Calculated properties

amorphous SiO2 with 4.1 OH per nm², reaction Mo(CO)6 → Mo(CO)5* + CO at a full inhibitor layer of acetic acid (bound by AcOH + OH* → C2H3O2* + H2O; 3.4 per nm²), less one molecule per cell,, 1.45 nm² cell
functional: rev-vdW-DF2//r²SCAN+rVV10
remark: not checked against measurements; one patch of a glass that a learned potential made; the slab has a lower form
TS energy relative to separated reactants: 0.91 eV
transition-state energy relative to the adsorbed state: 1.42 eV
shift of the transition-state energy by the inhibitor, inhibited less uninhibited surface, each at its best site: 0.39 eV
reaction energy from the separated reactants to the adsorbed products: 0.64 eV
reaction energy to the fully separated products, referenced to the separated reactants: 0.80 eV

a-Si3N4 surface bearing 4.3 NH2 groups and 4.3 NH groups per nm², reaction N-[C6H12BO2]* + MoO2Cl2 → N-MoOCl2(O[C6H12BO2])* at a full inhibitor layer of pinacolborane (bound by HBpin + H* → BC6H12O2* + H2; 1.7 per nm²), less one molecule per cell,, surface cell area 1.16 nm²
functional: r²SCAN+rVV10
remark: not checked against measurements; its edge-sharing tetrahedra may be unusually reactive; one patch of a glass that a learned potential made; the slab has a lower form
TS energy relative to separated reactants: 0.71 eV
transition-state energy relative to the adsorbed state: 2.18 eV
reaction energy from the separated reactants to the adsorbed products: -1.15 eV

clean ruthenium (0001) surface, reaction [C4H9S]* + Ru(dmpd)2 → dmpd* + [C4H9S]Ru(dmpd) (Ru(dmpd)2 = bis(2,4-dimethylpentadienyl)ruthenium) at a full inhibitor layer of butanethiol (bound by BuSH → C4H9S* + ½ H2; 5.7 per nm²), surface cell area 1.57 nm²
functional: optB88-vdW//r²SCAN+rVV10
remark: not checked against measurements; a surface atom is drawn up, over an unknown barrier; an inhibitor lifts off the surface, over an unknown barrier; from a constrained structure, not a true saddle
TS energy relative to separated reactants: 6.54 eV
transition-state energy relative to the adsorbed state: 7.26 eV